formula  space group  functional  result
V11Sc3C12  Cm, no. 8  r2SCAN  ρ_calc 4.82 g/cm^3; energy above the convex hull of competing phases 241 meV per atom; atomisation energy per atom 6.37 eV per atom; total density of states (TDOS) at E_F 0.48 per eV per atom
Al2Cu3Ba  Cmcm, no. 63  r2SCAN  formation energy -0.21 eV per atom
Pd5Be4P  P4/mmm  r2SCAN  energy above the convex hull of competing phases 42 meV per atom; total density of states (TDOS) at E_F 0.31 per eV per atom
WZr2HfC4(10-10)  P63/mmc, no. 194  r2SCAN  E_surf 2.49 J m-2